With r2SCAN meta-GGA, we obtain for CaCePt4 in F-43m a first-neighbor distance r(Pt–Pt) of 2.72 Å, a closest Ca–Pt contact distance of 3.20 Å and a closest Ce–Pt contact distance of 3.20 Å.

Calculations on La<sub>4</sub>Te<sub>2</sub>S<sub>3</sub> in Cmce with r²SCAN+rVV10 yield a closest La–S contact distance of 2.83 Å and a closest La–Te contact distance of 3.30 Å.

With r²SCAN+rVV10, we obtain for RbGeVTe<sub>3</sub> in P2<sub>1</sub>/m a closest Ge–Te contact distance of 2.64 Å, a closest V–Te contact distance of 2.65 Å and a closest Rb–Ge contact distance of 3.52 Å.

Calculations on Al<sub>11</sub>IrMg<sub>17</sub> in Cm with r2SCAN meta-GGA yield a closest Ir–Al contact distance of 2.51 Å, a first-neighbor distance r(Al–Al) of 2.65 Å, a closest Mg–Ir contact distance of 2.77 Å, a closest Mg–Al contact distance of 2.83 Å and a first-neighbor distance r(Mg–Mg) of 2.94 Å.

With r²SCAN+rVV10, we obtain for TaHg<sub>2</sub>Br<sub>5</sub> in I4mm a closest Ta–Br contact distance of 2.39 Å and a first-neighbor distance r(Hg–Hg) of 3.12 Å.

With r2SCAN meta-GGA, we obtain for CuIrBa<sub>6</sub> in R-3 a closest Ba–Ir contact distance of 3.06 Å and a closest Ba–Cu contact distance of 3.30 Å.

Calculations on LaGa6 in P4/nbm with r2SCAN meta-GGA yield a first-neighbor distance r(Ga–Ga) of 2.45 Å and a closest La–Ga contact distance of 3.28 Å.

Calculations on MnRhTiTe4 in P1 with r2SCAN meta-GGA yield a closest Ti–Te contact distance of 2.66 Å, a closest Rh–Te contact distance of 2.70 Å and a closest Mn–Te contact distance of 2.74 Å.

With r2SCAN meta-GGA, we obtain for Ni<sub>2</sub>La<sub>3</sub>Si<sub>4</sub> in C2/m a closest Ni–Si contact distance of 2.28 Å, a first-neighbor distance r(La–La) of 3.08 Å and a closest La–Si contact distance of 3.11 Å.

Calculations on BaRh5As3 in Cmcm with r2SCAN meta-GGA yield a closest Rh–As contact distance of 2.35 Å and a closest Ba–As contact distance of 3.37 Å.

Calculations on SnRh<sub>6</sub>Mn in P4/mmm with r2SCAN meta-GGA yield a closest Mn–Rh contact distance of 2.67 Å, a first-neighbor distance r(Rh–Rh) of 2.67 Å and a closest Rh–Sn contact distance of 2.74 Å.

Calculations on PdCo<sub>3</sub>Zr<sub>8</sub> in C222 with r2SCAN meta-GGA yield a closest Zr–Co contact distance of 2.67 Å and a closest Zr–Pd contact distance of 2.76 Å.